DFT results

Si(100)-(2×1), with one F on each dimer atom, C atom (bonded to 3 H and N; one of 8 alike) of intact adsorbed Ti(NMe2)4, coverage 0.85 per nm² | PBEsol ΔSCF on r²SCAN+rVV10 geometries (remark: not checked against measurements; partly dissociated, with a bond stretched by over 18%; at best metastable, as a reacted form is lower) | C 1s core-level shift referenced to C with 3 H neighbours and one N neighbour in Ti(NMe2)4 vapour, averaged over 8 such atoms: 0.93 eV